Simulation summary

1. ordered Ga₀.₈Al₀.₂As₀.₂Sb₀.₈ in Cm: PBEsol Voigt–Reuss–Hill shear modulus 32.45 GPa, VRH Young's modulus 81.31 GPa, Poisson's ratio (Hill) 0.253, H_V (empirical estimate) 4.900 GPa, longitudinal wave velocity of the polycrystalline aggregate 4.317 km s⁻¹, polycrystalline transverse sound velocity 2.483 km s⁻¹
2. Pt₅Ag in P4/mmm: LDA calculated VBM–CBM gap 0.00 eV